DFT results

r²SCAN+rVV10 gives CsSnS$_{3}$ (P$\bar{1}$, no. 2) (T = 300 K) a median phonon group velocity (heat-carrying modes, minimum-κ direction) of 0.88 km/s and a median lifetime of heat-carrying phonons along the direction of lowest thermal conductivity of 12 ps.